Calculated properties

1. ordered TaGa0.5Al0.5 in No. 63: r2SCAN main component Vzz of the EFG tensor at Ta 15.6 ×10²¹ V/m², electric field gradient asymmetry η at the tantalum nucleus 0.13, abs(CQ) for Ta 1192 MHz, highest pure quadrupole resonance frequency of tantalum 255 MHz, main component Vzz of the EFG tensor at Ga 6.40 ×10²¹ V/m², electric field gradient asymmetry η at the gallium nucleus 0.70
2. Cr4Ni in No. 69: r2SCAN main component Vzz of the EFG tensor at Ni 1.91 ×10²¹ V/m², electric field gradient asymmetry η at the nickel nucleus 0.46, abs(CQ) for Ni 7.48 MHz, highest pure quadrupole resonance frequency of nickel 3.87 MHz